DFT results

BaCaAg₄S₄ in C2/m
functional: DD-RSH-CAM
calculated band gap: 2.13 eV